Computed values

Q: What does DFT (PBEsol) give for a (10-11) film of Co5Te6 (about 11 Å thick, with Se for the outermost Te)?
A: The mean nearest-neighbour distance is 2.410 angstrom, the thickness t measured between outermost atomic centres is 9.230 angstrom and the nearest-neighbour distance from a substitution site to the rest of the slab is 2.309 angstrom.

Task: estimate the HSE06 hybrid DFT result for a (010)-oriented Co$_{4}$Ir$_{3}$ surface (No. 2) (film thickness 10.4 Å).
Answer: calculated band gap 0.0 eV

Q: What does PET-OMAD-S (machine-learned potential) give for a neutral vacancy on the Ge sublattice in ordered V$_{3}$Sn$_{0.5}$Ge$_{0.5}$ (No. 200) (32-atom cell, chemical potentials of the pure elements)?
A: The formation energy is 4.7 eV.

Q: What does r2SCAN+rVV10 give for a (001)-oriented rutile titanium dioxide surface (No. 136) (film thickness 7.4 Å) (remark: doubtful: it includes the strain energy of another functional's geometry)?
A: The surface energy σ is 2.1 J m-2.
When TiO2 (rutile, P42/mnm) is measured, the mean surface energy is 2.2 J/m² (surface enthalpy).

Q: What does HSE06 hybrid DFT give for Ba2Zn3In4Sn (P-4m2)?
A: The E$_{f}$ is -0.4 eV per atom.

Task: estimate the WC result for a (010)-oriented F$_{8}$Ni$_{2}$SrZn surface (No. 65) (film thickness 10.5 Å).
Answer: ionisation energy 5.6 eV

Q: What does r2SCAN+SOC give for a (11$\bar{2}$0)-oriented Ga$_{2}$LaSi$_{2}$ surface (No. 164) (film thickness 12.8 Å)?
A: The average DOS within approximately ±0.2 eV of the Fermi level is 0.470 states/eV per atom.

Task: estimate the DFT-LDA result for a (110)-oriented InY$_{2}$Zn surface (No. 123) (film thickness 12.7 Å).
Answer: electron work function 3.9 eV